Simulation summary

Compound & System & Theory & Remark & Result \\
\hline
second intermediate in the aqueous cleavage of the Si-C bond of Si(OH)3-CH2SiH3 (a cluster model of SiC or SiCO) by HF & 3 further explicit waters, etchant at 1 mol/L, dissociative path; at this point: with the bond broken and nothing in its place & B3LYP-D4/C-PCM & - & interatomic distance r(Si-C) for the bond to the departing group 3.749 Å \\
product complex of the gas-phase ligand exchange Ni(CH2CHCH2)Cp + Si2H6 → NiHCp + CH2CHCH2SiH2SiH3 & in the singlet electronic state & ωB97X-D3(BJ) & - & d(Si–C) for the bond formed by the reaction 1.89 Å; Mayer bond order (MBO) of the Si–C bond created during the reaction 1.00 \\
the intermediate in the aqueous cleavage of the Si-C bond of Si(OH)3-CH3 (a cluster model of a low-k organosilicate) by HF & 3 further explicit waters, etchant at 1 mol/L, associative path; at this point: adduct & B3LYP-D4/C-PCM & - & interatomic distance r(Si-C) for the bond to the departing group 1.876 Å; new-bond length d(Si–F) 1.779 Å; angle between the newly bound group and the leaving group at the reaction center 91 deg \\
the transition state of the gas-phase ligand exchange Co(CH2CHCH2)(CO)3 + SiH3N(CH3)2 → Co(N(CH3)2)(CO)3 + SiH3CH2CHCH2 & triplet path & ωB97X-D3(BJ) & - & r_Si–C (forming bond) 2.12 Å; MBO of the forming Si–C bond 0.69 \\
intermediate in the aqueous cleavage of the Si-C bond of Si(OSiH3)2(OH)-CH3 (a cluster model of a low-k organosilicate) by water & 3 further explicit waters, in pure water, associative path; at this point: adduct & B3LYP-D4/C-PCM & - & interatomic distance r(Si-C) for the bond to the departing group 1.874 Å \\
gaseous SiMe2F2 & name: difluorodimethylsilane & ωB97X-D3(BJ) & - & Si(center)–C(ligand) distance 1.847 Å; Si(center)–F(ligand) distance 1.602 Å; angle subtended at Si by two C atoms 116 deg; C–Si–F angle 109 deg; angle subtended at Si by two F atoms 106 deg \\
gas-phase reaction Ru(tmm)(CO)2 + Si(CH3)(OSiH3)3 → Ru(Si(OSiH3)3)(CH3)(tmm)(CO)2 & second reactant: a molecular model of a methyl; surface modeled: a low-k organosilicate; tmm: trimethylenemethane & ωB97X-D3(BJ) & - & silicon–carbon distance across the broken bond in the product 4.34 Å; Mayer bond order (MBO) of the cleaved Si–C bond in the product 0.00; new Ru–Si bond length in the product 2.37 Å; product Mayer bond order for the newly created Ru–Si bond 0.78; new Ru–C bond length in the product 2.17 Å; product Mayer bond order for the newly created Ru–C bond 0.90 \\
the transition state of the gas-phase silylation Al(CH3)3 + Si2H6 → Al(SiH3)(CH3)2 + SiH3CH3 & singlet path & ωB97X-D3(BJ) & - & r_Si–C (forming bond) 2.17 Å; MBO of the forming Si–C bond 0.60 \\
gaseous Si(CH2SiMe3)F3⁻ & doublet, anion of: trifluoro(trimethylsilylmethyl)silane & ωB97X-D3(BJ) & the ion is at best metastable & Si(center)–C(ligand) distance 1.901 Å; minimum Si–F distance between central atom and ligand 1.651 Å; longest Si–F distance from the central atom to a ligand 1.711 Å; smallest C-Si-F angle (at the central atom) 95 degrees; largest C-Si-F angle (at the central atom) 107 degrees; smallest F-Si-F angle (at the central atom) 93 degrees \\
the second intermediate in the aqueous cleavage of the Si-C bond of SiF3-CH3 (a cluster model of a low-k organosilicate) by NH2O⁻ & 3 further explicit waters, etchant at 1 mol/L, associative path; at this point: adduct & B3LYP-D4/C-PCM & - & interatomic distance r(Si-C) for the bond to the departing group 1.917 Å \\
second transition state in the aqueous cleavage of the Si-C bond of SiF3-CH3 (a cluster model of a low-k organosilicate) by HF2⁻ & no further explicit waters, etchant at 1 mol/L, associative path; at this point: Si-F forms, Si-C breaks and H transfer & B3LYP-D4/C-PCM & - & interatomic distance r(Si-C) for the bond to the departing group 2.085 Å; absolute value of the imaginary frequency 1088 cm^-1; length of the partially formed Si-F bond 2.240 Å; ∠(incoming group···central atom–leaving group) 72 deg \\
SiCl(CH$_3$)$_3$ + SiH$_2$ → CH$_3$SiH$_2$SiCl(CH$_3$)CH$_3$ (insertion, gas phase) & - & ωB97X-D3(BJ) & - & silicon–carbon distance across the broken bond in the product 3.45 Å; Mayer bond order (MBO) of the cleaved Si–C bond in the product 0.00; Si-Si distance (new bond in the product) 2.33 Å; Si-Si Mayer bond order (new bond in the product) 0.92; new Si–C bond length in the product 1.87 Å; product Mayer bond order for the newly created Si–C bond 1.11 \\
intermediate of the gas-phase reaction RuCp2 + SiF(OSiH3)3 → RuCpF + Si(OSiH3)3(cyclo[CHCHCHCHCH]) & singlet, with both the old and the new bonds; second reactant: a molecular model of a fluoride; surface modeled: silica & ωB97X-D3(BJ) & - & d(Si–C) for the bond formed by the reaction 1.91 Å; Mayer bond order (MBO) of the Si–C bond created during the reaction 0.91 \\
the product complex of the gas-phase ligand exchange Co(CH2CHCH2)(CO)3 + SiH3N(CH3)2 → Co(N(CH3)2)(CO)3 + SiH3CH2CHCH2 & singlet & ωB97X-D3(BJ) & - & d(Si–C) for the bond formed by the reaction 1.89 Å; Mayer bond order (MBO) of the Si–C bond created during the reaction 1.01 \\
second intermediate in the aqueous cleavage of the Si-C bond of Si(CH2SiH3)(OH)2-CH2SiH3 (a cluster model of SiC or SiCO) by HF & 3 further explicit waters, etchant at 1 mol/L, dissociative path; at this point: with the bond broken and nothing in its place & B3LYP-D4/C-PCM & - & interatomic distance r(Si-C) for the bond to the departing group 3.764 Å \\
second transition state in the aqueous cleavage of the Si-C bond of Si(OH)3-CH2OH (a cluster model of a low-k film, as made or after a plasma) by water & 3 further explicit waters, in pure water, associative path; at this point: Si-C breaks and H transfer & B3LYP-D4/C-PCM & - & interatomic distance r(Si-C) for the bond to the departing group 2.774 Å; absolute value of the imaginary frequency 278 cm^-1 \\